InGaZnO4 (amorphous), In atom (with a share of the trapped electrons; neighbours O at 2.10, 2.13, 2.15 and 2.20 Å; nearest metal Ga at 2.97 Å; 3.29 Å from the defect) at interstitial H (charge -1; as a hydroxyl; nearest metals Zn at 2.4 Å, Ga at 2.4 Å, Zn at 2.7 Å, In at 3.1 Å and In at 3.3 Å) | HSE06 ΔSCF on r²SCAN geometries (remark: not checked against measurements; a learned potential made the glass; metals trap two of the electrons, and in HSE06 such forms are almost never as stable as charge +1; includes a lasting rearrangement of the glass; without the cell's charged background, about 0.2 eV higher per unit of positive charge) | core-electron binding energy shift ΔCEBE of In 3d from the In mean in the defect-free film: -0.31 eV